Simulation summary

* CaHgF3 in R3c, No. 161: PBE ΔEf -2.72 eV per atom